Compound & Method & Ge-S distance to the leaving ligand in the reactant [Å] & Total Wiberg-Mayer bond order to the leaving ligand & Relaxed force constant of the bond that breaks [N/m] & Bader charge on the leaving ligand in the reactant [e] & Electronic dissociation energy to unrelaxed fragments [kJ/mol] \\
\hline
the gas-phase reaction GeCl3(SH) → GeCl3 + SH & PBE0-D3(BJ) & 2.184 & 0.97 & 239 & -0.30 & 309 \\
gas-phase reaction GeF4(SMe2) → GeF4 + Me2S & PBE0-D3(BJ) & 2.535 & 0.43 & 48 & 0.22 & 119 \\